revPBE run on Ba₂TiPbO₆ [#225] finished: volume = 14.9 Å³/atom